Hf2TiRu3Fe3Si3 in Imm2 was studied in optB86b-vdW (remark: doubtful: the gap is so narrow that the bands may be inverted), where its electron effective mass equals 0.94 electron masses.
AlSnTe3 in P-31m was studied in optPBE-vdW, where its electron effective mass equals 0.08 electron masses.
Ba2SeH2 in P-3m1 was studied in mBEEF, where its electron effective mass equals 0.72 electron masses.
cadmium zinc telluride (Cd3Zn4Te7) in R3m was studied in DFT-LDA, where its electron effective mass equals 0.07 electron masses.
Within vdW-DF2, rubidium indium tin bromide (RbInSnBr6) in P312 is found to have an electron effective mass of 0.92 electron masses.
B2PN in P-4m2 was studied in TM, where its electron effective mass equals 0.26 electron masses.
Within DFT (PBEsol), sodium niobium sulfide (NaNbS3) in R-3 (remark: doubtful) is found to have an electron effective mass of 0.76 electron masses.
Within DFT (r2SCAN), yttrium molybdenum nitride (YMoN3) in Ama2 (remark: doubtful) is found to have an electron effective mass of 0.69 electron masses.
Li5BrI4 in I4/mmm was studied in DFT (PBEsol), where its electron effective mass equals 0.32 electron masses.
Within DFT-LDA, SrAg2Se2 in P-3m1 (remark: doubtful: the gap is so narrow that the bands may be inverted) is found to have an electron effective mass of 0.05 electron masses.
CsKSe6At2 in R3 was studied in DFT (r2SCAN), where its electron effective mass equals 0.61 electron masses.
Within r2SCAN+rVV10, potassium yttrium lutetium telluride (K3YLu2Te6) in C2/m (remark: doubtful) is found to have an electron effective mass of 0.46 electron masses.
Within DFT (r2SCAN), yttrium gallium copper oxide (Y2GaCu3O6) in C2/m is found to have an electron effective mass of 0.73 electron masses.
Ba2HFCl2 in P-4m2 was studied in hybrid DFT (HSE06), where its electron effective mass equals 0.56 electron masses.
Within N12, CsTl2BiF6 in R3 is found to have an electron effective mass of 1.18 electron masses.
Within DFT (PBEsol), Mg2Zn3STe4 in R3m is found to have an electron effective mass of 0.16 electron masses.